We ran DD-r2SCAN on Mn on Si's site in diamond cubic Si (Fd-3m) (in its lowest form at each charge) and found that its lowest principal value of the elastic dipole (positive if it expands the crystal) (charge -1, Fermi level at the valence band top) is -1.8 eV, its middle principal value of the elastic dipole (positive if it expands the crystal) (charge -1, Fermi level at the valence band top) is 5.3 eV and its highest principal value of the elastic dipole (positive if it expands the crystal) (charge -1, Fermi level at the valence band top) is 5.3 eV.
When a F atom occupying an O lattice site (F_O) in alpha-Al₂O₃ (in its lowest form at each charge) is calculated with HSE06 (remark: not checked against measurements), the lowest principal value of the elastic dipole (positive if it expands the crystal) (charge -1, Fermi level at the valence band top) is 3.1 eV, the middle principal value of the elastic dipole (positive if it expands the crystal) (charge -1, Fermi level at the valence band top) is 12.4 eV and the highest principal value of the elastic dipole (positive if it expands the crystal) (charge -1, Fermi level at the valence band top) is 22.1 eV.
When a N interstitial (Nᵢ) in monoclinic ZrO₂ (P2₁/c) (in its lowest form at each charge) is calculated with DD-r2SCAN (remark: the supercell may bias an open shell's anisotropy; not checked against measurements), the lowest principal value of the elastic dipole (positive if it expands the crystal) (charge +2, Fermi level at the valence band top) is 2.3 eV, the middle principal value of the elastic dipole (positive if it expands the crystal) (charge +2, Fermi level at the valence band top) is 6.2 eV and the highest principal value of the elastic dipole (positive if it expands the crystal) (charge +2, Fermi level at the valence band top) is 11.2 eV.
When a H interstitial (Hᵢ) in zinc-blende BAs (in the lowest form on its migration path) is calculated with PBEsol (remark: not checked against measurements), the lowest principal value of the elastic dipole (positive if it expands the crystal) (charge -1, Fermi level at the valence band top) is 3.2 eV, the middle principal value of the elastic dipole (positive if it expands the crystal) (charge -1, Fermi level at the valence band top) is 3.2 eV and the highest principal value of the elastic dipole (positive if it expands the crystal) (charge -1, Fermi level at the valence band top) is 8.3 eV.